Computed values

According to SCAN, SrNiPdSi [P-3m1, trigonal] (remark: doubtful: it includes the strain energy of another functional's geometry) has an energy of formation of -0.6 eV per atom.

According to TPSS, WNi3 [P4/mmm] has a density of states within about 0.2 eV of the Fermi level of 1.367 states/eV per atom and a mean Fermi velocity of 2.469 10⁵ m/s.

According to SevenNet-l3i5 (machine-learned potential), BaAgTeF [P4/nmm, tetragonal] has an elastic constant C44 of 13.17 GPa, a Poisson's ratio (Hill average) of 0.339, a longitudinal speed of sound in a polycrystal of 2.983 km/s, a transverse speed of sound in a polycrystal of 1.472 km/s and an elastic Debye temperature of 166.6 K.

At the MACE-MPA-0 (machine-learned potential) level, HT-TiPtGe [Pnma, orthorhombic] ([001], [100] shear strain component = +1.5%) shows an energy relative to the unstrained cell of 0.906 meV/atom and a shear stress of 1.217 GPa.

According to PET-OMat-S (machine-learned potential), ordered ScCuGe₀.₅Si₀.₅Sb [P-4m2, tetragonal] has an energy of formation of -0.4 eV per atom.

At the EAM (force field) level, Fe₂PtPd₄Ni₅ [Pm, monoclinic] shows a volume of 13 Å³ per atom.

At the DD-PBE0 level, C₆H₁₄N₂ [P2₁/c, monoclinic] (+2.25% equibiaxial strain in (001), other strain components zero) shows a calculated band gap of 7.9 eV.

At the GGA-PBEsol level, Sn3Cd3SSe5 [P3m1] shows a volume of 31 Å³ per atom.